r2SCAN gives Mg8Pd2Au (Immm, orthorhombic) a Pd 4d partial density of states at the Fermi level per eV per Pd atom of 0.092 and an Au 5d partial density of states at the Fermi level per eV per Au atom of 0.046.
r²SCAN+rVV10 predicts that CsCdAuTe2 (Cmme, orthorhombic) has an EFG Vzz (Te) of -11.9 ×10²¹ V/m² and an EFG asymmetry (Te) of 0.89.
r²SCAN+U+rVV10 predicts that RbBiNiCl6 (P312) has an abs(CQ) for Bi of 46.0 MHz, a highest ν_NQR(Bi) of 7.66 MHz, an EFG Vzz (Ni) of 0.26 ×10²¹ V/m², an EFG asymmetry (Ni) of 0.00, an abs(CQ) for Ni of 1.03 MHz and a highest ν_NQR(Ni) of 0.517 MHz.
r2SCAN gives BaCeNiS3 (Cmcm) a magnetization M of 0.0 μB per atom.
r2SCAN predicts that Y2Pt4ZnAl3 (P-4m2, tetragonal) has a density of states at the Fermi energy of 0.47 per eV per atom.
r2SCAN gives Zr2PdGa3 (P63/mmc) a minimum Ga–Ga interatomic distance of 2.59 angstrom, a NN Pd–Ga separation of 2.61 angstrom and a minimum Zr–Zr interatomic distance of 2.99 angstrom.
r²SCAN+rVV10 gives La6As5Te (C2/m, monoclinic) (remark: metallic, and in good metals electrons carry most of the heat) a bulk/shear modulus ratio of 1.66, a longitudinal wave velocity of 4.54 km/s, a transverse speed of sound of 2.62 km/s, a Debye sound velocity vD of 2.91 km/s, a Debye temperature of 279 K and an amorphous limit of the lattice thermal conductivity of 0.56 W m-1 K-1.
r2SCAN predicts that YCo2As2 (I4/mmm) has an Y 4d partial density of states at the Fermi level per eV per Y atom of 0.31, a Co 3d partial density of states at the Fermi level per eV per Co atom of 0.44, an As 4s partial density of states at the Fermi level per eV per As atom of 0.018 and an As 4p partial density of states at the Fermi level per eV per As atom of 0.14.
r²SCAN+U predicts that Pb7Fe7F34 (P-1, triclinic) has a conduction-band effective mass along the [01−1] axis of 48 m_0.
r2SCAN gives Ca2Ru2Si2C (C2/m, monoclinic) an average Bader charge of Ca of 1.40 e, an average Bader charge of Ru of -0.70 e, an average Bader charge of Si of -0.18 e and an average Bader charge of C of -1.05 e.
r²SCAN with spin–orbit coupling predicts that SrYNi10 (Pmmm, orthorhombic) has a MAE per unit volume of 0.56 MJ/m³, a magnetocrystalline energy of 0.057 meV per magnetic atom, a μ₀H_a of 4.6 T, a dimensionless magnetic hardness (κ) of 2.78, a BH_max limit of 18 kJ/m³ and a spin-only saturation magnetization μ₀M_s of 0.30 T.
r²SCAN+rVV10 shifted to the HSE06 gap predicts that PuO2(NO3) (Imm2, orthorhombic) has a long-wavelength index of refraction of 1.78, an electronic dielectric constant of 3.18, a real part of the complex refractive index at 589 nm of 1.82, a Δn (long-wavelength limit) of 0.121, a birefringence at 589 nm of 0.104 and a V-number of 26.